DFT results

Formula  Symmetry  Theory  Remark  Enthalpy of formation [eV per atom]  lab value
WMo₃N₂  Imm2  GGA-PBEsol  -  -0.40  -
ZrWC2  P-6m2  GGA-PBEsol  -  -0.16  -
calcium hexaboride  Pm3̄m  PET-OMat-S+D3(BJ) (machine-learned potential)  -  -0.41  formation enthalpy -28.6 kcal/mol, or -0.177 eV/atom (298 K)
NiSePS2  C2  PBE+D3(BJ)  -  -0.26  -
AgAl₃  P2/c  PET-OMAD-S (machine-learned potential)  -  -0.01  -
BaSnS₂  P2₁/c  r²SCAN  -  -1.51  -
dicalcium nitride  R3̄m  PET-OMat-S (machine-learned potential)  -  -0.80  -
HfGa2-type TiAl₂  -  LDA  doubtful: it includes the strain energy of another functional's geometry  -0.46  -
In₅GaSe₆  Cm  PET-MAD-S 1.6+D3(BJ) (machine-learned potential)  -  -0.66  -
TaMo  Cmmm  GGA-PBEsol  -  -0.10  -
OsSbS  P2₁/c  PET-OMAD-S (machine-learned potential)  -  -0.32  -
Cd₃HgTe₂S₂  Cm  SevenNet-l3i5 (machine-learned potential)  -  -0.41  -